When Fe replacing Si (FeSi) in tetragonal silicon(IV) sulfide (25% Fe) is calculated with DFT-HSE06 (remark: doubtful), the change in average atomic volume is 1.865 %. We ran DFT-r2SCAN on O replacing N (ON) in NH₄At (P-43m, no. 215) (1 in 8) (remark: doubtful) and found that its change in average atomic volume is 0.250 %. We ran DFT-PBEsol on Ba replacing La (BaLa) in fergusonite lanthanum orthoniobate (1 in 4) (remark: doubtful) and found that its change in average atomic volume is 3.477 %. We ran DFT-r2SCAN on Au replacing Mg (AuMg) in magnesium fluorotitanate (R-3, no. 148) (1 in 4) (remark: doubtful: the cell may not be fully relaxed) and found that its change in average atomic volume is -5.451 %. When Br replacing S (BrS) in Fe₂SSe (P4mm, no. 99) (1 in 8) is calculated with r²SCAN+rVV10 (remark: doubtful), the change in average atomic volume is 19.80 %. When Al replacing Ni (AlNi) (site 1 of 2) in La-438 (Fmmm, no. 69) (1 in 6) is calculated with DFT-r2SCAN (remark: doubtful: the cells may be in different spin or electronic states, so their differences needn't come from the stated change), the change in average atomic volume is 1.530 %.